First-principles data

formula & space group & case & functional & remark & surface energy per unit area [J m⁻²] \\
\hline
Cr₂Rh₄C & P-3m1 & (10-11) surface plane & DFT (r2SCAN) & - & 2.10 \\
Mg₇ZnSc₁₆O₃₂ & P-43m & (100) surface plane & DFT (r2SCAN) & - & 1.36 \\
Mg₅Au₄Ge & P4/mmm & (111) surface plane & DFT (r2SCAN) & perhaps lowered by a distortion & 0.87 \\
Ba₈Ag₇SnTe₈F₈ & F222 & (010) surface plane & r2SCAN+rVV10 & - & 0.59 \\
Cu2Au5Al & Pbam & (201) surface & DFT (r2SCAN) & - & 0.99 \\
LaGeBi & Cmcm & (150) surface & DFT (r2SCAN) & - & 0.76 \\
C14 Laves phase Mo₂Ni₃Si & - & (20-21) surface plane & DFT (r2SCAN) & - & 2.86 \\
Sc2Si2O7 & P21/m & (011) surface & r2SCAN+rVV10 & - & 1.31 \\
InNbO₄ & P2/c & (010) surface plane & r2SCAN+rVV10 & - & 1.10 \\
Mn₃Sn₂ & Pnma & (101) surface plane & DFT (r2SCAN) & - & 1.00 \\
MgZn7In8P8S8 & P1 & (001) surface & DFT (r2SCAN) & - & 0.76 \\
BaCa₂I₆ & P-31m & (11-20) surface plane & DFT (r2SCAN) & - & 0.21 \\
Th5CSb3 & P63/mcm & (10-10) surface & DFT (r2SCAN) & - & 0.97 \\
CaV₂O₆ & C2/m & (10-1) surface plane & DFT (r2SCAN) & - & 0.55 \\
SrGa₂Sb₂O₇ & R32 & (10-11) surface plane & r2SCAN+rVV10 & - & 0.92 \\
BiIn3Se2 & I4/mmm & (112) surface & RPBE & - & 0.11 \\